Task: estimate the r2SCAN result for Ca<sub>2</sub>MgPAs (#36) (+1.6% biaxial strain in the (010) plane).
Answer: lowest optical phonon at the zone centre (negative if imaginary) 96.91 cm⁻¹, mean electronic relative permittivity 7.411 and long-wavelength refractive index (mean over directions) 2.722

Task: estimate the SCAN result for RbPtO<sub>6</sub>I (#149) (-1.6% biaxial strain in the (11-20) plane).
Answer: calculated smallest direct gap 2.624 eV

Q: What does r²SCAN+D3(BJ) give for Mg2H2O3 (P-3m1)?
A: The volume is 8 Å³ per atom.

Q: What does PBEsol give for InLaYAl (F-43m)?
A: The lowest optical phonon at the zone centre (negative if imaginary) is 127.1 cm⁻¹.

Task: estimate the HSE06 result for HfPd2 (Fmmm).
Answer: calculated band gap 0.0 eV

Task: estimate the HSE06 result for AuCu (#51).
Answer: calculated band gap 0.0 eV

Task: estimate the HSE06+D3 result for MgSnO<sub>2</sub> (#107) (+0.5% biaxial strain in the (100) plane).
Answer: calculated band gap 3.0 eV

Q: What does DD-r²SCANH give for ZnCdSn<sub>2</sub>P<sub>3</sub>As (#1) (-1% biaxial strain in the (001) plane)?
A: The calculated band gap is 1.2 eV.